Computed values

| crystal | space group | system | method | remark | result |
|---|---|---|---|---|---|
| lithium silver chloride LiAgCl₂ | R-3m | - | r2SCAN+rVV10 | - | E_form -1.36 eV per atom |
| tungsten molybdenum oxide WMoO₆ | P4/n | -2.25% [100] uniaxial strain | PBE | doubtful: the result may have an error that comes from the set-up or the analysis | electron effective mass m* 0.27 m0 |